Simulation summary

| compound | space group | case | theory | E$_{vac}$ − E$_{F}$ [eV] |
|---|---|---|---|---|
| La$_{2}$AsSb | - | (110)-oriented film, slab thickness ca. 9 Å, Miller indices {100} in the underlying cubic lattice, Lu substitution at the outermost La positions | DFT (r2SCAN) | 4.43 |
| SrNi$_{3}$Ge$_{2}$ | P6$_{3}$/mmc, hexagonal | (10$\bar{1}$0) face, slab thickness = 10.4 Å | DFT-PBEsol | 4.30 |